DFT results

(0001) face of alpha-quartz SiO₂ bearing 9.7 fluorine atoms per square nanometer, etch step (*O)2SiF2 + HCl(g) → (*O)SiClF2 + *OH (HCl breaking the Si-O back bond), 1.44 nm² cell
functional: r2SCAN+rVV10
difference in outward supercell dipole between the transition state and the starting surface (TS minus surface): -0.18 e Å
outward dipole moment of the cell with the products adsorbed, relative to the unreacted surface: 0.04 e Å

t-Hf₀.₅Zr₀.₅O₂ (110) slab in vacuum (P42/nmc, 6 cation layers), indexed on a 3.6 × 3.6 × 5.2 Å cell, Hf and Zr in alternate planes, 1×2 cell, bare, held to its symmetry
functional: HSE06 on r2SCAN+rVV10 geometries
remark: not checked against measurements; keeps its phase only while its symmetry is held
specific surface energy (mean of both faces): 1.69 J/m^2
relative energy ΔE referenced to monoclinic P21/c bulk: 585.8 meV per cation
magnitude of the vacuum-level step across the film: 0.00 eV

a-ZrO₂/a-SiO₂ stack, Zr atom (bonded to 7 O at 2.00 to 2.61 Å; 5.8 Å into the amorphous ZrO2 from the interface) in a stack
functional: HSE06 ΔSCF
remark: atoms' shifts narrowly missed their lab check; one small model of the interface
EB − ⟨EB⟩ for Zr 3d (average taken inside the amorphous ZrO₂): 0.27 eV

Si(111), with one H on each top Si atom, etch step (*Si)SiHF2 + HF(g) + H2O(g) → *SiH + H2O(g) + SiHF3(g) (HF breaking the last Si-Si back bond, with H2O as the proton's relay), 1.15 nm² cell
functional: r2SCAN+rVV10
remark: not checked against measurements
E_coads of both molecules before reaction (negative if bound): -0.85 eV
reaction energy ΔE = E(separated products) − E(separated reactants): -1.45 eV
final-state energy before desorption, relative to the separated reactants: -1.78 eV
energy to desorb both gaseous products: 0.34 eV

one Cu adatom on 0.25 ML O/Ru(0001)
functional: r2SCAN+rVV10
remark: this method missed its lab check on metal adatoms; the slab's magnetism may be an artefact; the added element's arrangement is assumed
ΔE_ads from the free atom (negative = exothermic): -3.163 eV

the reaction AlH(N(CH3)2)2* → Al(N(CH3)2)2* + H* on Al-terminated Al3Ta(110)
functional: r2SCAN+rVV10//rev-vdW-DF2
remark: the same calculation in rev-vdW-DF2 missed its lab check; no saddle was found on the path; the top lies below the separated reactants or products
peak energy of the proposed reaction pathway with respect to the adsorbed reactant: 0.79 eV
apparent activation energy along the proposed path, relative to the reactant in the gas phase: -2.52 eV

Nb solute at the Σ5(210)[001] STGB in bcc Mo, substituting for Mo on the boundary plane, one solute atom per 0.89 nm²
functional: r2SCAN meta-GGA
remark: this method missed its lab check
ΔE_seg (bulk Mo substitutional reference, negative = exothermic segregation): 0.17 eV

SiClF₂* → SiF₂* + Cl* on Ni/Si-terminated NiSi(111)
functional: RPBE//rev-vdW-DF2
activation energy from the adsorbed reactant: 0.40 eV

amorphous oxide with a metal composition of In:Ga:Zn = 2:2:1, Zn atom (bonded to 4 O at 1.92 to 2.06 Å), defect-free, quenched sample 2
functional: LAK on r2SCAN geometries
remark: such values missed their lab check; a learned potential made the glass; the sign means little, as η is near 1
C_Q(⁶⁷Zn): 26.6 MHz

monoclinic HfO₂, Hf-site Zr, charge -1, spin 1/2, about C1 symmetry, nucleus: Hf with 7 O at 2.04 to 2.26 Å, 3.41 Å from the atom with the most spin
functional: DD-PBE0 on HSE06 geometries
remark: hardly checked against measurements for such a metal; the orbital term is left out, and may be large; the isotropic part lacks core polarization
¹⁷⁷Hf Fermi contact hyperfine interaction: 7.08 MHz
dipolar ¹⁷⁷Hf hyperfine coupling constant T (A∥ = a_iso + 2T): 0.20 MHz

CsAuCl₃ in Pm3̄m, r2SCAN structure
functional: r2SCAN + SOC
remark: without dispersion, so weakly bound layers or chains may lie too far apart
ρ₀λ figure of merit in the constant-mean-free-path approximation: 30.6 ×10⁻¹⁶ Ω m²

SiH(CH₃)₃ + AlCl₃ → SiHCl(CH₃)₂ + Al(CH₃)Cl₂ (gas-phase ligand exchange)
functional: ωB97X-D3(BJ)
r(Si–Cl) for the bond formed in the first product: 2.07 Å
Mayer bond index for the Si-Cl bond formed in the first product: 1.10
first product's Hirshfeld charge on silicon: 0.37 e
Al-C distance (new bond, second product): 1.93 Å
Al-C Mayer BO (bond formed, product 2): 1.13
Hirshfeld charge of the aluminum atom in the second product: 0.56 e

bare amorphous InGaZnO4, surface Ga atom (bonded to 3 O, and to N of the adsorbate; 1.8 Å below the adsorbate-free surface's top heavy atom; one of 2 alike) beside the adsorbed product of the step Ta(NMe2)5 → Ta(NMe2)4* + NMe2*, coverage 0.86 per nm²
functional: PBEsol ΔSCF on r2SCAN+rVV10 geometries
remark: its lab check passed, but had no case like this; one small patch, and a learned potential made the glass; the product may have lower forms
XPS chemical shift of Ga 2p3/2 from the substrate component: -0.19 eV

gaseous AsH(CF3), name: hydrido(trifluoromethyl)arsenic
functional: ωB97M-V without VV10//ωB97X-D3(BJ)
remark: not checked against measurements
static isotropic electronic polarizability α_iso: 7.02 Å³

amorphous oxide with a metal composition of In:Ga:Zn = 1:1:2, O atom (bonded to 2 Ga and 1 Zn; 3.44 Å from the defect) at an O vacancy (charge 0; the missing O was bonded to 1 In, 1 Ga and 2 Zn; nearest metals Zn at 1.8 Å, Ga at 2.1 Å, In at 2.5 Å, Zn at 2.6 Å and Zn at 2.9 Å)
functional: r2SCAN meta-GGA
remark: such values missed their lab check; a learned potential made the glass
¹⁷O quadrupole coupling C_Q (eQV_zz/h): 4.85 MHz
asymmetry parameter of the nuclear quadrupole interaction: 0.29

Kr–Kr pair (neutral atoms, isolated), lowest electronic state found, relative to the separate atoms
functional: scalar-relativistic CCSD(T)
remark: the same calculation in r2SCAN missed its lab check on noble gases' repulsion below 80 eV
interaction energy at a separation of 2 Å: 8.766 eV
interaction energy at a separation of 2.2 Å: 4.782 eV
interaction energy at a separation of 2.4 Å: 2.547 eV
interaction energy at a separation of 2.6 Å: 1.322 eV
interaction energy at a separation of 2.8 Å: 0.665 eV
interaction energy at a separation of 3 Å: 0.321 eV